RPBE//rev-vdW-DF2 predicts that CH3CH2I on the Ru(0001) surface at a trimethylenemethane precoverage of 2.9 nm⁻² (1.02 nm² cell, tmm: trimethylenemethane) (remark: the same calculation in rev-vdW-DF2 missed its lab check on clean surfaces; it binds differently on the clean surface) has a ΔE_ads relative to the clean surface (positive = weaker adsorption) of 0.58 eV.